Computed values

Hf4AlP in P4/mcc, Y substituting for Hf, 1 in 16
functional: TM
substitutional energy: 0.87 eV

La3Rh9P2 in P-3m1, S substituting for P, 1 in 4
functional: r2SCAN+SOC
remark: doubtful: it includes the strain energy of another functional's geometry
substitutional energy: 0.88 eV

MgZn2O3 in Amm2, Mn substituting for Zn (site 3 of 4), 1 in 8
functional: hybrid DFT (HSE06)
remark: doubtful: it includes the strain energy of another functional's geometry
substitutional energy: -0.78 eV

CaB12Sn in Fm-3m, N_B, 1 of 48 replaced
functional: SevenNet-l3i5 (machine-learned potential)
substitutional energy: 0.77 eV

InGa5P5As in Cm, Sn substituting for P (site 5 of 5), 1 in 15
functional: PET-OMAD-S (machine-learned potential)
substitutional energy: 1.36 eV

scheelite-type calcium tungsten oxide, Sc_Ca, 1 of 8 replaced
functional: hybrid DFT (HSE06)
remark: doubtful: it includes the strain energy of another functional's geometry
substitutional energy: 1.30 eV

Zr4AuGe in P4/mcc, Al substituting for Ge, 1 in 4
functional: PET-MAD-S 1.6 (machine-learned potential)
substitutional energy: 0.98 eV

NbTa2HfC4 in Pmm2, Sn_Ta (site 2 of 2), 1 of 8 replaced
functional: WC
remark: doubtful: it includes the strain energy of another functional's geometry
substitutional energy: 5.61 eV

SnHgCu2Se2Te2 in C2, Bi_Se, 1 of 8 replaced
functional: PET-MAD-S 1.6 (machine-learned potential)
substitutional energy: 1.37 eV

Heusler AlCo2Ti, Cu_Co, 1 of 16 replaced
functional: DFT (r2SCAN)
substitutional energy: 0.67 eV

B2 AlPd, Mg_Pd, 1 of 16 replaced
functional: DFT (r2SCAN)
substitutional energy: 1.83 eV

BaAu3Ga2 in P6/mmm, Hg substituting for Au, 1 in 18
functional: DFT (r2SCAN)
substitutional energy: 0.58 eV

In2Al3P5 in C2, Cd substituting for In, 1 in 6
functional: r2SCAN+D3(BJ)
substitutional energy: 1.48 eV

2H-CuYO2, Na_Cu, 1 of 8 replaced
functional: hybrid DFT (HSE06)
remark: doubtful: it includes the strain energy of another functional's geometry
substitutional energy: -0.84 eV

cinnabar-type mercuric selenide, B_Hg, 1 of 12 replaced
functional: hybrid DFT (HSE06)
remark: doubtful: it includes the strain energy of another functional's geometry
substitutional energy: 2.09 eV

Ni4Sr3Sb4 in I-42m, Ca_Sr, 1 of 9 replaced
functional: hybrid DFT (HSE06)
remark: doubtful: it includes the strain energy of another functional's geometry
substitutional energy: -0.01 eV